Computed values

Within LDA, Na3AsS4 (I-43m) is found to have a theoretical band gap E_g of 1.30 eV.

The (001) surface of Pt2GeSi (P21/c) (7.3 Å film) was studied in PBEsol, where its E_surf equals 1.50 J m⁻².

Within PBEsol, Zr2Ti3Nb (P-6m2) is found to have a cell volume per atom of 18.5 Å³/atom.

Within PET-OMat-S (machine-learned potential), neutral V_W in trigonal MoSSe3W (P3m1) (24-atom host supercell, chemical potentials taken from the elemental phases) (remark: doubtful: it includes the strain energy of another functional's geometry) is found to have a formation energy E_f of 4.73 eV.

Within r2SCAN, rhombohedral CdInO4Sc (R3m) is found to have a cell volume per atom of 13.7 Å³/atom.

Neutral Si_Ge in trigonal GeSi11 (P3m1) (supercell size: 48 atoms, chemical potential limit: Si-rich) was studied in MACE-MPA-0 (machine-learned potential), where its formation energy E_f equals -0.04 eV.

tetragonal AuCo (P4/mmm) was studied in EAM (force field), where its ΔE_mix vs. Fm-3m Au and Fm-3m Co equals -42.88 meV per atom.

K_Sr in tetragonal HfO6RuSr2 (I4/m) (1 of 6 replaced) was studied in PBEsol (remark: doubtful), where its substitution energy E_sub equals 2.75 eV.

Within PBE+D3(BJ), the monoclinic GeSiSn(001) surface (C2/m) (hydrogen-terminated film, 10.6 Å thick) (remark: doubtful: it includes the strain energy of another functional's geometry) is found to have a γ (relative to bulk and molecular H2) of 0.746 J m⁻².

the rhombohedral AlGaO3(0001) surface (R-3) (slab thickness = 8.9 Å) was studied in PBEsol (remark: doubtful: it includes the strain energy of another functional's geometry), where its E_surf equals 1.38 J m⁻².

orthorhombic BeBrCl (Ima2) was studied in r²SCAN+D3(BJ), where its theoretical band gap E_g equals 6.40 eV.

Within PBEsol, the (001) surface of Ca3In2As4 (Pnnm) (8.7 Å film) is found to have a theoretical direct band gap of 0.419 eV.